Computed values

Within DFT (PBEsol), tetragonal Ta₅MoSi₄ (#83) is found to have a density of states within about 0.2 eV of the Fermi level of 0.578 states/eV per atom. rhombohedral CuAgSn (#166) was studied in r2SCAN meta-GGA, where its volume equals 19.3 Å³/atom. Within ωB97X, monoclinic C₂H₁₂B₂N₂ (#14) (at 6 GPa) is found to have a calculated band gap of 12.66 eV. Within DFT (PBEsol), tetragonal Ag₂ScTlS₄ (#82) is found to have a volume of 24.0 Å³/atom. trigonal Ti₃Si₅C₈ (#156) was studied in HSE06 hybrid DFT, where its formation energy equals -0.20 eV/atom. Within N12, Zn2CrO4 (C2/c) (remark: doubtful: it includes the strain energy of another functional's geometry) is found to have a formation energy of -1.48 eV/atom. monoclinic Ca₅In (#12) was studied in HSEsol, where its volume equals 36.9 Å³/atom. Mn2Ge (P63/mmc) (spins ferromagnetic) was studied in DFT (PBEsol), where its lattice constant a equals 4.110 Å, its lattice constant c equals 4.976 Å, its density equals 8.328 g/cm³ and its mean distance to the nearest neighbour equals 2.411 Å. tetragonal Sr₂FeTaO₆ (#123) (ε_biax = +1% in the (001) plane) was studied in v2-sregTM, where its net magnetic moment equals 0.43 μB/atom. Within PET-OMAD-S+D3(BJ) (machine-learned potential), rhombohedral InGa₃S₄ (#160) (remark: without LO-TO splitting) is found to have a highest zone-center phonon frequency of 353 cm-1. hexagonal Mo₂CrN (#194) was studied in HSE06 hybrid DFT (remark: doubtful: it includes the strain energy of another functional's geometry), where its formation energy equals 0.17 eV/atom. monoclinic BaSiAs₂O₈ (#12) was studied in RPA@r2SCAN, where its formation energy equals -2.25 eV/atom.